Formula	System	Functional	Remark	Bader charge on the attacked Sn atom [e]	q_Bader(leaving O) [e]	QTAIM charge of the molecule's O atom [e]	QTAIM charge of the transferred H atom [e]
amorphous phase of SnO2	reaction Sn-O + H2O → Sn-OH + H-O of one molecule with one Sn-O bond, at one 2.05 Å bond picked as typical, with the attacked Sn bonded to 6 O, and the leaving O to 3 Sn at angles of 102° and 130° to the bond, with the molecule beside it, before it reacts	r²SCAN+rVV10	a learned potential made the glass; other bonds change too	2.53	-1.29	-1.35	0.67